Simulation summary

Crystal; System; Theory; Remark; Result
P replacing one Ge atom near the interface of the GeO2/Ge(001) stack after H addition; 3.6 Å into the Ge from interface 1; HSE06; one site in one model; spin-only total magnetic moment of the supercell, charge state 0 0.00 μB
Si monovacancy near the interface between Al2O3 and Si(001); 4.6 Å into the Si from interface 2, the lower (001) face of Si against Al2O3, at a site bonded to 4 Si; HSE06; one site in one model; "spin-only total magnetic moment of the supercell, charge state +2 0.00 μB; d_min(Si–Si) across the vacancy, q = +2 2.82 Å"
H_i near the interfaces of the HfO2/SiO2/Si(001) stack; 1.3 Å into the amorphous SiO2 from interface 1, the upper (001) face of Si against SiO2, bonded to 1 Si at charge +1, bonded to 1 Si at charge -1; HSE06; one site in one model; "spin-only total magnetic moment of the supercell, charge state -1 0.00 μB; closest-neighbor bond length of the H atom, to Si, charge state -1 1.464 Å; IAO charge on the hydrogen atom (q = -1) -0.18 e"
In_Hf defect near the interface between amorphous HfO2 and the amorphous In3GaZn2O8 beneath it; 2.1 Å into the amorphous HfO2 from interface 2, at a site bonded to 7 O; HSE06; one site in one model; "spin-only total magnetic moment of the supercell, charge state +1 0.00 μB; closest-neighbor bond length of the In atom, to O, charge state +1 2.114 Å; IAO charge on the indium atom (q = +1) 1.19 e"
an O vacancy with added H near the interface of monoclinic HfO2(001) on amorphous SiO2; 2.5 Å into the monoclinic HfO2 from interface 1; HSE06; one site in one model; "spin-only total magnetic moment of the supercell, charge state +1 0.00 μB; closest-neighbor bond length of the H atom, to Hf, charge state +1 2.029 Å; IAO charge on the hydrogen atom (q = +1) -0.31 e"
an O vacancy near the interface of amorphous La2O3 on amorphous HfO2; 1.2 Å into the amorphous La2O3 from interface 1, at a site bonded to 1 Hf + 3 La; HSE06; one site in one model; "spin-only total magnetic moment of the supercell, charge state -2 0.00 μB; d_min(La–La) across the vacancy, q = -2 3.42 Å"
an O vacancy with added 2 H near the interface of amorphous SiO2 on monolayer MoS2; 1.8 Å into the amorphous SiO2 from interface 1; HSE06+D3(BJ); "one site in one model; the passivant doesn't stay bonded at the defect"; spin-only total magnetic moment of the supercell, charge state +2 0.00 μB
Ga_i near the a-Al2O3/a-InGaZn4O7 interface; 0.2 Å into the amorphous Al2O3 from interface 1, bonded to 4 O at charge +3, bonded to 3 O + 2 Zn at charge +1; HSE06; one site in one model; "spin-only total magnetic moment of the supercell, charge state +1 0.00 μB; closest-neighbor bond length of the Ga atom, to O, charge state +1 1.884 Å; IAO charge on the gallium atom (q = +1) 0.25 e"
V_O near the m-ZrO2(001)/a-SiO2 interface; 0.6 Å into the amorphous SiO2 from interface 2, at a site bonded to 1 Si + 1 Zr; HSE06; one site in one model; "spin-only total magnetic moment of the supercell, charge state +2 0.00 μB; smallest Si-Zr spacing across the vacancy for defect charge +2 3.85 Å"
Bi-substituted h-BN monolayer with an adjacent V_N, Bi on the B sublattice, free-standing; -; HSE06; such sites, shapes and spins missed their lab check; "total magnetic moment (spin only) in charge state +1 0.0 μB; nearest-neighbor distance of the Bi atom (to N) in the +1 charge state 2.09 Å; QB(Bi) at q = +1 1.30 e; total magnetic moment (spin only) in charge state 0 1 μB; nearest-neighbor distance of the Bi atom (to N) in the 0 charge state 2.20 Å; QB(Bi) at q = 0 1.01 e"
Si dangling bond (backed by three C) with N in place of the Si near the interface of SiO2 on the polar faces of 4H-SiC (model 2); 0.8 Å into the 4H-SiC from interface 1, the Si face, (0001), of 4H-SiC against SiO2; HSE06; one site in one model; "spin-only total magnetic moment of the supercell, charge state +1 1 μB; closest-neighbor bond length of the N atom, to C, charge state +1 1.516 Å; IAO charge on the nitrogen atom (q = +1) 0.03 e; peak single-atom spin from Hirshfeld population analysis, on N, in the +1 charge state 0.46 μB"
an O vacancy with added 2 H near the interface of Si4O5N2 on Si(001); 1.5 Å into the amorphous Si4O5N2 from interface 1; HSE06; "one site in one model; its depth differs with its charge"; "spin-only total magnetic moment of the supercell, charge state +1 1 μB; peak single-atom spin from Hirshfeld population analysis, on Si, in the +1 charge state 0.47 μB"
near-interface O_i at the GaN(0001)/Al2O3 interface; 0.0 Å into the GaN from interface 2, the N face, (000-1), of GaN against Al2O3, bonded to 3 Ga at charge +2, bonded to 3 Al at charge -2; HSE06; one site in one model; "spin-only total magnetic moment of the supercell, charge state 0 0.00 μB; closest-neighbor bond length of the O atom, to N, charge state 0 1.433 Å; IAO charge on the oxygen atom (q = 0) -0.58 e"
an O vacancy with added 2 H near the interface of HfO2 on Si(001); 1.1 Å into the amorphous HfO2 from interface 1, the upper (001) face of Si against HfO2; HSE06; one site in one model; "spin-only total magnetic moment of the supercell, charge state +1 1 μB; peak single-atom spin from Hirshfeld population analysis, on Si, in the +1 charge state 0.28 μB"
interstitial H near the interface of nitrided SiO2 on Si0.75Ge0.25(110) strained to Si; 0.5 Å into the amorphous SiO2 from interface 1, bonded to 1 N at charge +1, bonded to 1 Si at charge -1; HSE06; one site in one model; "spin-only total magnetic moment of the supercell, charge state +1 0.00 μB; closest-neighbor bond length of the H atom, to N, charge state +1 1.031 Å; IAO charge on the hydrogen atom (q = +1) 0.32 e"
interstitial N near the interface of amorphous HfO2 on amorphous InGaZn4O7; 0.6 Å into the amorphous HfO2 from interface 2, bonded to 3 O at charge +5, bonded to 1 Hf + 1 In + 1 O + 1 Zn at charge -1; HSE06; one site in one model; "spin-only total magnetic moment of the supercell, charge state +1 2 μB; closest-neighbor bond length of the N atom, to O, charge state +1 1.223 Å; IAO charge on the nitrogen atom (q = +1) -0.29 e; peak single-atom spin from Hirshfeld population analysis, on N, in the +1 charge state 0.92 μB"